Calculated properties

vdW-DF-cx gives the neutral Vac_Ba defect (14-fold site) in Al₅Ba₃ (space group No. 194) (32-atom host supercell, Al-rich regime) (remark: doubtful: it includes the strain energy of another functional's geometry) a formation enthalpy of 1.74 eV.

r2SCAN gives the (010) Al₃B₂P₄As surface (space group No. 8) (film thickness 3.6 Å) an ionisation energy of 5.78 eV.

PBEsol gives ordered CdSe₀.₅Te₀.₅ (space group No. 122) a C33 of 57.93 GPa, a C44 of 21.20 GPa, a VRH Poisson's ratio of 0.358, an isotropic aggregate VP of 3.390 km/s, a polycrystalline transverse sound velocity of 1.596 km/s and a Debye temperature from elastic wave velocities of 170.1 K.

PBEsol predicts that the Pt_In defect in In₂Si₂O₇ (space group No. 12) (sublattice concentration 1/6) has a net spin magnetic moment per cell of 1 Bohr magnetons and a max. atomic spin moment ms of 0.554 Bohr magnetons.

optB88-vdW predicts that a (100)-oriented film of Zn₃AuCa (thickness: approx. 8 Å) has a work function Φ of 3.84 eV.

WC predicts that SnZr₂HfO₈ (space group No. 111) (remark: doubtful: it includes the strain energy of another functional's geometry) has an energy of mixing ΔE_mix (reference states: Zr₃SnO₈ and Hf₃SnO₈, both in space group P-43m) of 0.265 meV atom⁻¹.

r2SCAN predicts that K2CuP (space group Cmcm) has a calculated maximum gap around the Fermi energy of 1.323 eV and a calculated energy gap between occupied and unoccupied states of 1.323 eV.

HISS predicts that the (001) surface of TiPd2 (space group I4/mmm) (4.3 Å film) (remark: doubtful: it includes the strain energy of another functional's geometry) has a γ_surf of 1.82 J m⁻².